{"formula": "monoclinic ZrO₂", "sg": "P2₁/c, monoclinic", "case": "Si_Zr-Ge_Zr complex, charge +1, spin 1/2, about C1 symmetry, nucleus: O with 1 Si at 1.67 Å and 2 Zr at 2.44 to 2.61 Å, 2.14 Å from the atom with the most spin", "xc": "hybrid DFT (HSE06)", "isotropic hyperfine interaction with the oxygen-17 nucleus [MHz]": -72.8, "¹⁷O dipolar hyperfine coupling T (A∥ = a_iso + 2T) [MHz]": -64.2, "eQV_zz/h at the ¹⁷O nucleus [MHz]": 6.54, "nuclear quadrupole coupling asymmetry η": 0.30, "atomic spin population (Voronoi partitioning) [electrons]": 0.388, "s contribution to the site's PAW-sphere spin magnetisation [electrons]": 0.012}
{"formula": "monoclinic HfO2", "sg": "P21/c", "case": "C on O's site next to Ti on Hf's site, charge +1, spin 1/2, on the O site with 3 Hf at a mean 2.08 Å, about C1 symmetry, nucleus: O with 1 C at 1.39 Å, 1 Ti at 2.06 Å and 2 Hf at 2.34 to 2.56 Å, 1.39 Å from the atom with the most spin", "xc": "PBEsol on HSE06 geometries", "remark": "this charge is never the stable one", "isotropic hyperfine interaction with the oxygen-17 nucleus [MHz]": -6.84, "¹⁷O dipolar hyperfine coupling T (A∥ = a_iso + 2T) [MHz]": -18.0, "eQV_zz/h at the ¹⁷O nucleus [MHz]": -6.42, "atomic spin population (Voronoi partitioning) [electrons]": 0.113}
{"formula": "hafnon (HfSiO₄)", "case": "N_O-Al_Si complex, charge +1, spin 1/2, about C1 symmetry, nucleus: O with 1 Si at 1.63 Å and 2 Hf at 2.16 to 2.29 Å, 2.65 Å from the atom with the most spin", "xc": "DD-PBE0 on HSE06 geometries", "remark": "this charge is never the stable one", "isotropic hyperfine interaction with the oxygen-17 nucleus [MHz]": -4.15, "¹⁷O dipolar hyperfine coupling T (A∥ = a_iso + 2T) [MHz]": -2.50, "eQV_zz/h at the ¹⁷O nucleus [MHz]": 3.24, "atomic spin population (Voronoi partitioning) [electrons]": 0.013}
{"formula": "hafnium zirconium oxide HfZrO₄", "sg": "Pc, monoclinic", "case": "W_Hf, polar orthorhombic phase, Hf and Zr in alternate (001) planes, charge -1, spin 3/2, about C1 symmetry, nucleus: O with 1 Zr at 2.11 Å, 1 Hf at 2.12 Å and 1 W at 2.13 Å, 2.13 Å from the atom with the most spin", "xc": "r²SCAN on HSE06 geometries", "remark": "in a test radical the isotropic part was over 25% off the all-electron value", "isotropic hyperfine interaction with the oxygen-17 nucleus [MHz]": -2.06, "¹⁷O dipolar hyperfine coupling T (A∥ = a_iso + 2T) [MHz]": 1.29}
{"formula": "α-quartz SiO₂", "case": "Zr_Si-Al_Si complex, charge 0, spin 1/2, about C1 symmetry, nucleus: O with 1 Al at 1.80 Å and 1 Zr at 2.03 Å, with the most spin", "xc": "DD-PBE0 on HSE06 geometries", "remark": "HSE06, which gave the structure, may spread the hole too far", "isotropic hyperfine interaction with the oxygen-17 nucleus [MHz]": -55.6, "¹⁷O dipolar hyperfine coupling T (A∥ = a_iso + 2T) [MHz]": -122, "eQV_zz/h at the ¹⁷O nucleus [MHz]": -14.7, "atomic spin population (Voronoi partitioning) [electrons]": 0.828}
{"formula": "alpha-Al2O3", "sg": "R-3c", "case": "Zn on Al's site next to Zn on Al's site, charge -1, spin 1/2, about C1 symmetry, nucleus: O with 3 Al at 1.82 to 1.95 Å and 1 Zn at 2.15 Å, 2.78 Å from the atom with the most spin", "xc": "r²SCAN on HSE06 geometries", "remark": "HSE06, which gave the structure, may spread the hole too far; in a test radical the isotropic part was over 25% off the all-electron value", "isotropic hyperfine interaction with the oxygen-17 nucleus [MHz]": -12.9, "¹⁷O dipolar hyperfine coupling T (A∥ = a_iso + 2T) [MHz]": -12.9}
{"formula": "rocksalt MgO", "case": "Hᵢ-Al_Mg complex, charge +1, spin 1/2, about Cs symmetry, nucleus: O with 1 H at 1.97 Å and 6 Mg at 2.06 to 2.18 Å, 1.97 Å from the atom with the most spin", "xc": "hybrid DFT (HSE06)", "remark": "this charge is never the stable one", "isotropic hyperfine interaction with the oxygen-17 nucleus [MHz]": -68.5, "¹⁷O dipolar hyperfine coupling T (A∥ = a_iso + 2T) [MHz]": -16.5, "eQV_zz/h at the ¹⁷O nucleus [MHz]": -0.35, "nuclear quadrupole coupling asymmetry η": 0.06, "atomic spin population (Voronoi partitioning) [electrons]": 0.097, "s contribution to the site's PAW-sphere spin magnetisation [electrons]": 0.008}
{"formula": "β-Ga₂O₃", "case": "Cl_O-Ca_Ga complex, charge +2, spin 1, on the Ga site with 4 O at a mean 1.84 Å and the O site with 3 Ga at a mean 1.91 Å, about C1 symmetry, nucleus: O with 3 Ga at 1.89 to 2.04 Å, 5.38 Å from the atom with the most spin", "xc": "PBEsol on HSE06 geometries", "isotropic hyperfine interaction with the oxygen-17 nucleus [MHz]": -15.9, "¹⁷O dipolar hyperfine coupling T (A∥ = a_iso + 2T) [MHz]": -37.2, "eQV_zz/h at the ¹⁷O nucleus [MHz]": -4.09, "atomic spin population (Voronoi partitioning) [electrons]": 0.474}
{"formula": "wurtzite ZnO", "sg": "P6₃mc, hexagonal", "case": "Na_Zn-Ag_Zn complex, charge -1, spin 1/2, about Cs symmetry, nucleus: O with 3 Zn at 1.93 to 1.97 Å and 1 Ag at 2.12 Å, 2.12 Å from the atom with the most spin", "xc": "DD-PBE0 on HSE06 geometries", "remark": "sensitive to the k-mesh", "isotropic hyperfine interaction with the oxygen-17 nucleus [MHz]": -9.32, "¹⁷O dipolar hyperfine coupling T (A∥ = a_iso + 2T) [MHz]": -12.5, "eQV_zz/h at the ¹⁷O nucleus [MHz]": -0.90, "atomic spin population (Voronoi partitioning) [electrons]": 0.070}
{"formula": "hexagonal La₂O₃", "sg": "P3̄m1, trigonal", "case": "Sr_La-Hf_La complex, charge +1, spin 1/2, about C1 symmetry, nucleus: O with 1 Hf at 2.01 Å and 3 La at 2.52 to 2.81 Å, part of the defect, 2.42 Å from the atom with the most spin", "xc": "r²SCAN on HSE06 geometries", "remark": "a lower, rearranged state exists; in a test radical the isotropic part was over 25% off the all-electron value", "isotropic hyperfine interaction with the oxygen-17 nucleus [MHz]": -51.2, "¹⁷O dipolar hyperfine coupling T (A∥ = a_iso + 2T) [MHz]": -39.2}
{"formula": "quartz-type GeO₂", "case": "V_O-Al_Ge complex, charge 0, spin 1/2, about C1 symmetry, nucleus: O with 2 Ge at 1.74 Å, 4.43 Å from the atom with the most spin", "xc": "hybrid DFT (HSE06)", "isotropic hyperfine interaction with the oxygen-17 nucleus [MHz]": -7.62, "¹⁷O dipolar hyperfine coupling T (A∥ = a_iso + 2T) [MHz]": -1.03, "eQV_zz/h at the ¹⁷O nucleus [MHz]": -7.64, "nuclear quadrupole coupling asymmetry η": 0.56, "atomic spin population (Voronoi partitioning) [electrons]": 0.006, "s contribution to the site's PAW-sphere spin magnetisation [electrons]": 0.001}